Calculated properties

Within r²SCAN+rVV10, the (011) face of ordered Cs0.5Rb0.5CdCl3 (Pmn21, no. 31) is found to have a surface energy of 0.33 J/m2.
Within r2SCAN, the (11-21) surface of KPb3SnV3O12 (P-3) is found to have a surface energy of 0.34 J/m2.
Within r2SCAN, the (10-14) surface of Zr2Fe3Co (R-3m) is found to have a surface energy of 2.45 J/m2.
The (011) surface of CsAgTe (Pmma) was studied in r2SCAN, where its surface energy equals 0.18 J/m2.
The (021) face of Fe3C-type Pt3Si was studied in r2SCAN, where its surface energy equals 1.64 J/m2.
The (210) face of ordered In0.5Ga0.5As (Pna21, no. 33) was studied in r²SCAN+rVV10, where its surface energy equals 0.69 J/m2.
Within r2SCAN, the (100) face of NbMnCo (Imma, no. 74) is found to have a surface energy of 2.64 J/m2.
Within r²SCAN+rVV10, the (100) face of SbF3 (Ama2, no. 40) is found to have a surface energy of 0.28 J/m2.
Within r2SCAN, the (111) face of Hf7RuO16 (P1, no. 1) (remark: may be polar) is found to have a surface energy of 1.37 J/m2.
Within r2SCAN, the (001) surface of Ni5Al6 (Immm) (no spin) is found to have a surface energy of 1.82 J/m2.
Within r2SCAN, the (113) face of ordered Mg0.5Zn0.5Te (P-4m2, no. 115) is found to have a surface energy of 0.45 J/m2.
The (0001) surface of NaAcS2 (R-3m) was studied in r²SCAN+rVV10 (remark: may be polar), where its surface energy equals 1.19 J/m2.
Within r2SCAN, the (131) face of BaIrSb2 (Cmcm, no. 63) is found to have a surface energy of 0.66 J/m2.
The (111) surface of LiRh2O4 (Fd-3m) was studied in r2SCAN, where its surface energy equals 1.33 J/m2.
Within r2SCAN, the (2-1-12) surface of Ta2Ge3Si (P3112) is found to have a surface energy of 1.60 J/m2.
Within r2SCAN, the (100) face of HfNb11N20 (Pm, no. 6) is found to have a surface energy of 1.02 J/m2.
The (210) surface of CoAlSi (F-43m) (no spin) was studied in r2SCAN, where its surface energy equals 1.89 J/m2.
The (102) face of Ba2AgGaO4 (P4/mmm, no. 123) was studied in r2SCAN, where its surface energy equals 0.82 J/m2.
Within r²SCAN+rVV10, the (101) face of WCd7As16 (I222, no. 23) is found to have a surface energy of 0.56 J/m2.
Within r2SCAN, the (21-31) face of TiTa3O6 (R-3, no. 148) is found to have a surface energy of 1.23 J/m2.
The (114) face of HfGaAlGe (I-4m2, no. 119) was studied in r2SCAN, where its surface energy equals 1.06 J/m2.
The (001) face of LaZr2RuSb (P4/nmm, no. 129) was studied in r2SCAN, where its surface energy equals 0.64 J/m2.
Within r²SCAN+rVV10, the (311) surface of YSi (Fm-3m) is found to have a surface energy of 0.69 J/m2.
Within r2SCAN, the (001) face of K2HgTe (P4/mmm, no. 123) (remark: may be polar) is found to have a surface energy of 0.70 J/m2.